DFT results

1. B1 Fe3 Ga1 (space group Pm-3m), AFM stacking of FM (111) layers: DFT-PBEsol density 7.577 g/cm³, mean distance to the nearest neighbour 2.044 Å
2. inverse spinel MgGa2O4 (space group Imma), +2.25% uniaxial strain along [001]: DFT-PBEsol energy relative to the unstrained cell 2.721 meV/atom, uniaxial stress, positive in tension 4.023 GPa